Relaxed structures from a DFT study of Cd on B's site at the As core of the 90° Shockley partial in BAs (F-43m)

They can include metastable forms and reference structures, such as a clean host or a free molecule. Learned potentials proposed many of the starting structures, and made any amorphous part.

The defect in the dipole's cell (As288B287Cd, charge -2, net moment 1 μB), relaxed in r2SCAN:
576
Lattice="16.5858 -16.6472 0.0114 18.557 16.6472 -0.0169 0 0 13.5337" pbc="T T T"
As 17.333 -14.207 0.033
B 19.243 -13.501 0.03
As 13.297 -11.427 0.018
As 19.152 -11.432 0.02
B 15.246 -10.733 0.019
B 21.067 -10.718 0.013
As 9.287 -8.663 0.008
As 15.206 -8.651 0.015
As 21.03 -8.671 0.009
B 17.16 -7.969 0.014
As 17.172 -5.894 0.015
B 24.897 -5.338 0.005
B 7.255 -5.166 0.01
B 13.264 -5.168 0.01
B 19.13 -5.215 0.012
As 24.89 -3.327 0.004
As 30.611 -3.195 0.015
As 7.187 -3.076 0.005
As 13.339 -3.084 0.011
As 19.204 -3.141 0.016
B 21.164 -2.469 0.013
B 3.211 -2.429 0.03
B 15.352 -2.414 0.013
As 21.336 -0.387 0.023
As 32.313 -0.362 0.023
As 15.571 -0.34 0.026
B 23.302 0.245 0.041
B 17.555 0.347 0.012
B 30.337 0.321 0.05
As 23.761 2.324 0.008
As 17.798 2.42 0.012
As 29.997 2.41 0.02
As 6.494 2.485 0.009
As 12.066 2.553 0.024
B 19.791 3.11 0.013
B 31.942 3.138 0.01
B 14.003 3.178 0.01
As 14.079 5.228 0.006
As 19.897 5.187 0.008
B 16.022 5.904 0.006
B 21.882 5.867 0.009
B 27.858 5.869 -0.006
As 16.051 7.966 0.004
As 21.909 7.956 0.006
B 12.184 8.651 0.004
B 17.993 8.661 0.004
B 23.877 8.658 0.003
As 12.166 10.698 0.007
As 17.971 10.733 0.004
As 23.857 10.753 0.002
B 14.088 11.396 -0.002
B 19.91 11.432 0.005
As 19.833 13.508 0.01
B 15.919 14.192 0.007
As 2.996 -0.338 0.078
B 1.004 0.354 0.053
B 6.743 0.392 0.083
B 11.604 0.57 0.299
B 9.952 0.565 0.995
As 9.33 2.539 1.527
As 10.302 -3.002 1.592
B 7.364 5.96 1.643
As 14.41 -14.208 1.719
B 16.336 -13.501 1.72
As 16.239 -11.43 1.713
As 22.041 -11.404 1.695
B 12.296 -10.717 1.708
B 18.171 -10.739 1.71
As 18.13 -8.671 1.706
As 23.929 -8.659 1.676
As 12.261 -8.632 1.7
B 8.294 -7.956 1.705
B 20.066 -7.984 1.702
B 25.874 -8.01 1.691
B 14.225 -7.945 1.709
As 25.86 -5.983 1.695
As 14.234 -5.861 1.709
As 20.072 -5.927 1.703
As 8.29 -5.833 1.696
B 22.01 -5.265 1.695
B 16.211 -5.189 1.709
B 27.762 -5.239 1.699
B 10.28 -5.118 1.65
As 22.065 -3.214 1.7
As 27.716 -3.159 1.7
As 4.24 -3.102 1.722
As 16.287 -3.113 1.714
B 23.992 -2.583 1.7
B 29.653 -2.518 1.704
B 6.197 -2.364 1.733
B 12.385 -2.351 1.686
B 18.269 -2.432 1.71
As 24.168 -0.549 1.702
As 29.431 -0.48 1.706
As 18.449 -0.356 1.718
Cd 26.869 0.18 1.698
B 20.426 0.331 1.709
B 14.693 0.365 1.73
B 33.233 0.351 1.71
As 14.903 2.44 1.704
As 20.743 2.399 1.703
As 3.643 2.451 1.714
As 26.916 2.617 1.698
B 16.866 3.124 1.705
B 22.793 3.059 1.7
B 28.953 3.143 1.698
B 5.52 3.189 1.692
B 11.181 3.306 1.684
As 16.969 5.197 1.698
As 22.868 5.154 1.697
As 28.898 5.216 1.693
As 11.207 5.309 1.689
B 24.87 5.831 1.695
B 13.143 5.939 1.692
B 18.932 5.888 1.698
As 13.156 7.977 1.69
As 18.966 7.966 1.696
As 24.881 7.955 1.692
B 15.087 8.663 1.693
B 20.926 8.66 1.695
As 15.062 10.72 1.692
As 20.907 10.745 1.697
B 16.985 11.426 1.694
B 22.861 11.458 1.696
As 16.907 13.496 1.695
B 18.822 14.202 1.698
As 18.616 16.294 1.708
As 12.728 -0.282 1.77
B 3.968 0.373 1.78
As 6.035 -0.267 1.875
As 9.847 -0.236 3.032
B 9.403 -2.296 3.293
B 8.352 3.274 3.25
As 8.333 5.294 3.312
As 17.333 -14.206 3.413
B 19.243 -13.496 3.413
As 13.298 -11.429 3.401
As 19.152 -11.432 3.402
B 15.246 -10.735 3.404
B 21.071 -10.73 3.394
As 9.285 -8.663 3.4
As 15.207 -8.654 3.4
As 21.032 -8.678 3.392
B 17.161 -7.97 3.399
B 22.962 -7.998 3.377
B 11.257 -7.936 3.388
As 22.956 -5.964 3.386
As 17.174 -5.896 3.398
As 11.258 -5.823 3.372
B 24.897 -5.34 3.388
B 13.252 -5.153 3.402
B 19.131 -5.214 3.396
B 7.307 -5.106 3.398
As 24.889 -3.328 3.395
As 30.613 -3.194 3.393
As 13.306 -3.059 3.412
As 19.207 -3.141 3.397
As 7.295 -2.971 3.395
B 21.166 -2.468 3.39
B 3.192 -2.433 3.406
B 15.334 -2.407 3.411
As 21.339 -0.387 3.388
As 32.317 -0.361 3.397
As 2.968 -0.341 3.425
B 23.304 0.245 3.364
B 17.541 0.35 3.428
B 30.34 0.321 3.362
B 0.99 0.354 3.408
B 11.791 0.396 3.446
As 23.761 2.323 3.392
As 17.798 2.422 3.399
As 29.997 2.41 3.38
As 12.03 2.482 3.373
As 6.472 2.554 3.398
B 25.873 3.046 3.424
B 13.98 3.142 3.391
B 19.793 3.112 3.392
B 31.943 3.136 3.39
As 14.067 5.207 3.382
As 19.899 5.191 3.388
As 25.852 5.153 3.426
B 16.015 5.892 3.387
B 21.887 5.873 3.385
B 27.858 5.869 3.391
B 10.253 5.966 3.373
As 10.25 7.988 3.379
As 16.046 7.958 3.383
As 21.917 7.967 3.384
B 12.186 8.657 3.372
B 17.989 8.656 3.386
B 23.892 8.676 3.382
As 12.167 10.702 3.37
As 17.966 10.729 3.384
As 23.885 10.787 3.382
B 14.09 11.398 3.386
B 19.904 11.428 3.386
As 19.822 13.504 3.387
B 15.922 14.193 3.383
B 26.775 -2.606 3.513
As 15.542 -0.333 3.451
B 6.927 0.56 3.699
As 26.401 -0.651 3.993
B 8.571 0.556 4.407
As 9.192 2.519 4.929
As 10.289 -3.001 5.045
As 24.174 -0.601 4.994
B 7.371 5.946 5.03
As 14.404 -14.214 5.104
B 16.333 -13.506 5.106
As 16.238 -11.433 5.098
As 22.039 -11.396 5.093
B 12.29 -10.74 5.092
B 18.172 -10.739 5.096
As 18.131 -8.67 5.091
As 23.934 -8.664 5.064
As 12.256 -8.646 5.082
B 8.291 -7.955 5.09
B 14.223 -7.955 5.09
B 20.068 -7.983 5.085
B 25.871 -8 5.081
As 25.868 -5.974 5.086
As 14.236 -5.87 5.088
As 20.075 -5.925 5.087
As 8.288 -5.837 5.088
B 22.014 -5.262 5.079
B 27.81 -5.332 5.097
B 16.215 -5.194 5.09
B 10.273 -5.118 5.069
As 27.793 -3.312 5.112
As 22.053 -3.216 5.085
As 4.22 -3.121 5.088
As 16.298 -3.118 5.093
B 23.981 -2.617 5.08
B 29.648 -2.504 5.081
B 6.155 -2.368 5.085
B 18.283 -2.431 5.091
B 12.335 -2.345 5.125
As 18.486 -0.356 5.103
As 29.494 -0.402 5.066
B 20.463 0.334 5.087
B 33.24 0.347 5.093
B 3.847 0.369 5.128
As 14.888 2.439 5.094
As 20.745 2.406 5.081
As 27.007 2.353 5.116
As 3.639 2.457 5.094
B 16.863 3.12 5.089
B 22.778 3.076 5.065
B 28.973 3.097 5.092
B 5.523 3.209 5.095
B 11.131 3.176 5.059
As 11.178 5.234 5.059
As 16.967 5.196 5.081
As 22.861 5.17 5.076
As 28.889 5.184 5.08
B 13.122 5.903 5.068
B 18.933 5.884 5.081
B 24.851 5.881 5.087
As 13.145 7.954 5.063
As 18.965 7.962 5.078
As 24.871 7.979 5.082
B 15.082 8.644 5.073
B 20.924 8.653 5.077
As 15.064 10.702 5.07
As 20.903 10.737 5.076
B 16.986 11.421 5.075
B 22.853 11.445 5.074
As 16.912 13.495 5.074
B 18.83 14.201 5.081
As 18.638 16.295 5.094
As 5.799 -0.287 5.177
As 12.496 -0.257 5.248
B 14.576 0.372 5.155
B 27.551 0.309 5.265
As 8.675 -0.266 6.41
B 9.132 -2.326 6.668
B 23.444 0.288 6.749
As 23.76 2.358 6.741
B 25.837 3.027 6.749
B 8.348 3.252 6.662
As 8.324 5.277 6.716
B 10.251 5.941 6.749
As 17.337 -14.206 6.799
B 19.246 -13.498 6.797
As 13.291 -11.442 6.787
As 19.157 -11.428 6.787
B 15.242 -10.738 6.79
B 21.072 -10.71 6.781
As 9.284 -8.673 6.782
As 15.204 -8.656 6.784
As 21.039 -8.659 6.777
B 11.257 -7.957 6.77
B 17.161 -7.968 6.784
B 22.973 -7.977 6.759
As 11.27 -5.85 6.753
As 17.176 -5.892 6.784
As 22.979 -5.933 6.768
B 24.922 -5.285 6.777
B 7.253 -5.164 6.778
B 13.262 -5.171 6.779
B 19.137 -5.208 6.781
As 24.952 -3.243 6.779
As 30.632 -3.209 6.764
As 7.186 -3.075 6.773
As 13.339 -3.085 6.781
As 19.216 -3.133 6.785
B 26.888 -2.615 6.799
B 21.183 -2.458 6.777
B 3.21 -2.429 6.795
B 15.352 -2.414 6.783
As 21.416 -0.384 6.754
As 32.328 -0.373 6.791
As 2.997 -0.338 6.843
As 15.578 -0.34 6.801
B 17.57 0.348 6.79
B 30.363 0.294 6.781
B 1.005 0.353 6.818
B 6.742 0.392 6.849
As 17.804 2.42 6.781
As 30.001 2.371 6.786
As 6.494 2.484 6.776
As 12.066 2.552 6.791
B 19.8 3.108 6.778
B 31.942 3.125 6.785
B 14.003 3.179 6.775
As 25.852 5.143 6.757
As 14.079 5.228 6.767
As 19.897 5.186 6.775
B 16.023 5.905 6.771
B 21.882 5.864 6.772
B 27.847 5.85 6.767
As 10.252 7.97 6.754
As 16.051 7.966 6.768
As 21.908 7.956 6.772
B 12.197 8.617 6.762
B 17.993 8.661 6.768
B 23.873 8.665 6.772
As 12.19 10.644 6.763
As 17.971 10.732 6.768
As 23.854 10.758 6.77
B 14.099 11.38 6.758
B 19.91 11.431 6.77
As 19.833 13.507 6.774
B 15.935 14.183 6.768
As 27.183 -0.606 6.981
B 11.603 0.57 7.066
B 9.951 0.564 7.761
As 9.33 2.538 8.294
As 23.931 -8.659 8.443
B 10.279 -5.119 8.417
As 10.301 -3.003 8.359
B 7.364 5.96 8.41
As 14.419 -14.215 8.485
B 16.342 -13.501 8.487
As 16.242 -11.429 8.479
As 22.043 -11.403 8.462
B 12.262 -10.78 8.475
B 18.177 -10.732 8.477
As 12.238 -8.668 8.467
As 18.139 -8.661 8.473
B 8.292 -7.956 8.472
B 14.212 -7.967 8.476
B 20.08 -7.966 8.469
B 25.871 -8.012 8.458
As 25.868 -5.985 8.462
As 14.227 -5.873 8.476
As 20.095 -5.902 8.47
As 8.289 -5.832 8.463
B 27.81 -5.365 8.466
B 16.209 -5.194 8.476
B 22.044 -5.224 8.462
As 27.811 -3.357 8.467
As 22.114 -3.156 8.467
As 4.238 -3.1 8.489
As 16.29 -3.114 8.481
B 29.693 -2.584 8.471
B 24.069 -2.499 8.466
B 6.195 -2.363 8.5
B 12.383 -2.351 8.453
B 18.279 -2.431 8.476
As 29.449 -0.549 8.475
As 18.497 -0.358 8.485
As 24.276 -0.424 8.468
As 12.728 -0.281 8.537
B 20.517 0.331 8.476
B 26.2 0.28 8.466
B 33.243 0.344 8.477
B 3.968 0.373 8.547
B 14.692 0.367 8.497
As 26.747 2.315 8.465
As 14.903 2.443 8.47
As 20.762 2.402 8.47
As 3.644 2.451 8.481
B 28.886 2.972 8.465
B 16.869 3.126 8.472
B 22.802 3.06 8.467
B 5.521 3.19 8.459
B 11.181 3.303 8.451
As 28.836 5.117 8.46
As 16.968 5.198 8.465
As 22.869 5.158 8.464
As 11.208 5.304 8.456
B 24.867 5.844 8.462
B 13.147 5.928 8.459
B 18.932 5.888 8.465
As 13.164 7.959 8.457
As 18.965 7.966 8.463
As 24.877 7.963 8.459
B 15.09 8.657 8.46
B 20.925 8.659 8.462
As 15.07 10.714 8.459
As 20.906 10.745 8.464
B 16.991 11.421 8.461
B 22.858 11.462 8.463
As 16.914 13.489 8.461
B 18.826 14.199 8.464
As 18.623 16.292 8.475
As 6.034 -0.267 8.642
As 9.846 -0.236 9.797
As 27.191 -0.604 9.948
B 8.352 3.272 10.017
B 22.974 -7.98 10.141
As 11.256 -5.828 10.136
B 24.923 -5.286 10.149
B 26.889 -2.613 10.134
B 9.402 -2.295 10.06
As 30.002 2.37 10.148
As 12.029 2.481 10.14
B 31.943 3.123 10.148
As 8.333 5.291 10.078
B 10.253 5.96 10.138
As 10.253 7.981 10.144
B 12.199 8.622 10.148
B 23.889 8.684 10.147
As 12.191 10.648 10.148
As 23.882 10.791 10.147
As 17.337 -14.205 10.181
B 19.246 -13.494 10.18
As 13.292 -11.445 10.166
As 19.156 -11.427 10.168
B 15.243 -10.74 10.168
B 21.076 -10.723 10.16
As 9.283 -8.674 10.16
As 15.205 -8.659 10.165
As 21.041 -8.666 10.157
B 17.162 -7.97 10.163
B 11.252 -7.946 10.152
As 17.178 -5.894 10.163
As 22.979 -5.935 10.151
B 13.25 -5.156 10.167
B 19.138 -5.207 10.16
B 7.306 -5.104 10.164
As 24.953 -3.242 10.153
As 30.634 -3.208 10.178
As 13.306 -3.061 10.177
As 19.219 -3.133 10.161
As 7.294 -2.97 10.162
B 21.186 -2.458 10.159
B 3.192 -2.433 10.174
B 15.334 -2.407 10.175
As 21.419 -0.384 10.191
As 32.333 -0.372 10.164
As 2.969 -0.341 10.193
As 15.549 -0.333 10.21
B 17.556 0.35 10.184
B 23.445 0.288 10.19
B 30.368 0.293 10.165
B 0.992 0.354 10.178
B 11.789 0.397 10.211
As 17.804 2.422 10.164
As 23.761 2.358 10.193
As 6.472 2.553 10.165
B 25.838 3.027 10.181
B 13.979 3.142 10.16
B 19.801 3.109 10.161
As 25.852 5.142 10.166
As 14.067 5.208 10.154
As 19.9 5.19 10.155
B 27.848 5.85 10.152
B 16.015 5.892 10.156
B 21.887 5.87 10.155
As 16.046 7.958 10.154
As 21.917 7.967 10.152
B 17.989 8.655 10.155
As 17.966 10.728 10.155
B 14.101 11.382 10.159
B 19.904 11.427 10.155
As 19.822 13.503 10.157
B 15.937 14.184 10.156
B 6.927 0.559 10.466
B 8.571 0.555 11.174
B 27.552 0.309 11.667
As 9.192 2.519 11.696
As 23.934 -8.664 11.827
As 12.256 -8.646 11.845
B 20.068 -7.983 11.85
B 25.871 -8 11.839
As 25.868 -5.974 11.842
B 22.014 -5.262 11.844
B 27.81 -5.332 11.836
B 10.273 -5.118 11.833
As 27.794 -3.312 11.822
As 22.053 -3.216 11.849
As 10.289 -3.001 11.809
As 27.007 2.353 11.815
B 28.973 3.097 11.839
B 11.131 3.176 11.827
As 11.178 5.234 11.828
As 16.967 5.196 11.849
As 28.889 5.184 11.84
B 7.372 5.946 11.794
B 13.122 5.902 11.845
B 18.933 5.884 11.848
B 24.851 5.881 11.836
As 13.145 7.954 11.847
As 18.965 7.962 11.846
As 24.871 7.979 11.836
B 15.082 8.644 11.846
B 20.924 8.653 11.845
As 15.064 10.702 11.849
As 20.903 10.737 11.844
B 16.986 11.421 11.848
B 22.853 11.445 11.842
As 14.404 -14.214 11.869
B 16.333 -13.506 11.87
As 16.238 -11.433 11.862
As 22.039 -11.396 11.859
B 12.29 -10.74 11.853
B 18.172 -10.739 11.86
As 18.131 -8.67 11.856
B 8.291 -7.955 11.851
B 14.223 -7.955 11.853
As 14.236 -5.87 11.852
As 20.075 -5.925 11.851
As 8.289 -5.837 11.85
B 16.214 -5.194 11.854
As 4.22 -3.121 11.857
As 16.298 -3.118 11.856
B 23.981 -2.617 11.853
B 29.648 -2.504 11.859
B 6.154 -2.368 11.853
B 18.283 -2.431 11.853
B 12.335 -2.345 11.89
As 24.172 -0.601 11.943
As 18.486 -0.356 11.859
As 29.494 -0.402 11.878
As 5.799 -0.287 11.945
B 20.463 0.334 11.857
B 33.241 0.347 11.867
B 3.847 0.369 11.897
B 14.575 0.372 11.916
As 14.888 2.439 11.86
As 20.745 2.406 11.858
As 3.639 2.457 11.862
B 16.863 3.12 11.853
B 22.778 3.076 11.868
B 5.523 3.208 11.861
As 22.862 5.17 11.852
As 16.912 13.494 11.852
B 18.83 14.201 11.853
As 18.639 16.295 11.864
As 12.496 -0.257 12.011
As 26.4 -0.651 12.937
As 8.676 -0.267 13.177
B 26.775 -2.604 13.421
B 9.133 -2.326 13.435
B 8.349 3.254 13.429
B 22.962 -7.996 13.523
B 11.263 -7.948 13.534
As 22.956 -5.962 13.532
As 11.272 -5.845 13.517
B 25.873 3.047 13.506
As 25.852 5.154 13.498
As 8.324 5.28 13.482
B 10.251 5.946 13.515
As 10.249 7.977 13.519
